{"formula": "c-boron nitride", "case": "substitutional Co on the B site, charge +1, spin 1/2, about Cs symmetry, nucleus: B with 4 N at 1.55 to 1.56 Å, 2.65 Å from the atom with the most spin, mean of 2 alike", "xc": "r2SCAN on HSE06 geometries", "remark": "in a test radical the isotropic part was over 25% off the all-electron value", "a_iso(¹¹B) [MHz]": 6.21, "¹¹B anisotropic hyperfine constant b (A∥ = a + 2b) [MHz]": 1.30}